DFT results

Task: estimate the GGA-PBEsol result for a (110) slab of LiNi2Si (≈10 Å thick, Li → Mg substitution at the outermost Li sites).
Answer: work function 3.87 eV

Q: What does MS-PBEl give for the (11-20) surface of Y3PS2 (space group P-3m1) (7.8 Å film)?
A: The work function is 2.73 eV.

Task: estimate the HSE result for the (10-10) face of C14 TiCr2 (film thickness 8.4 Å).
Answer: work function 3.87 eV

Q: What does HSE give for the (100) face of MnFe8 (space group I4/mmm, No. 139) (film thickness 8.4 Å) (remark: doubtful)?
A: The work function is 3.63 eV.

Q: What does HSE give for the (010) face of Zr5CN4 (space group Immm, No. 71) (film thickness 6.9 Å)?
A: The work function is 2.32 eV.

Q: What does GGA-PBEsol give for the (100) face of Pt8Ag (space group I4/mmm, No. 139) (film thickness 15.1 Å)?
A: The work function is 5.64 eV.

Q: What does GGA-PBEsol give for a (101) film of SrNi2Ga2 (about 12 Å thick (on the ordered crystal's own axes), with Al for the outermost Ga)?
A: The work function is 4.12 eV.

Task: estimate the HSE result for the (10-10) face of Zr3Rh2AuAl3 (space group P-62m, No. 189) (film thickness 12.5 Å).
Answer: work function 3.86 eV